Simulation summary

SrEuGeSe$_{4}$ (Ama2) by r2SCAN+rVV10 -> mean Bader charge (Sr) 1.51 e, mean Bader charge (Eu) 1.49 e, mean Bader charge (Ge) 1.00 e, mean Bader charge (Se) -1.00 e
La$_{2}$RhGa$_{3}$ (Cm) by r2SCAN -> field gradient Vzz (Rh) -4.44 ×10²¹ V/m², field gradient's asymmetry (Rh) 0.20
LiCd$_{2}$CrF$_{8}$ (Cmmm) by r2SCAN+U -> electron density of states mass 1.3 m_e, effective density of conduction states at 300 K 3.6e+19 per cm³, distance to the next conduction band of its spin 0.49 eV, distance to the conduction bottom of the other spin 0.23 eV, hole mass 12 m_e, hole density of states mass 7.1 m_e
Ca$_{2}$InN$_{2}$ (C2/m) by r2SCAN -> mean Bader charge (Ca) 1.41 e, mean Bader charge (In) 0.60 e, mean Bader charge (N) -1.71 e
ZrZn$_{2}$Ga$_{3}$ (Cmmm) by r2SCAN -> nearest neighbours (Zn–Zn) 2.70 Å, nearest neighbours (Zn–Ga) 2.72 Å, nearest neighbours (Zr–Ga) 2.82 Å
ordered LiBr$_{0.2}$Cl$_{0.8}$ (C2/m) by r2SCAN -> electrons per atom (filled shells, Br 4p) 5.7, band centre from the valence band top (filled shells, Br 4p) -1.27 eV, electrons per atom (filled shells, Cl 3p) 5.8, band centre from the valence band top (filled shells, Cl 3p) -1.96 eV
Cs3Sr2NpO6 (C2/m) by r2SCAN -> hole mass (at 9° from the normal to the bc plane) 28 m_e, hole mass (along b) 30 m_e
Co$_{13}$Ga$_{3}$ (Amm2) by r2SCAN -> resistivity times mean free path along worst axis 17.7 ×10⁻¹⁶ Ω m², spin polarisation of current 79 %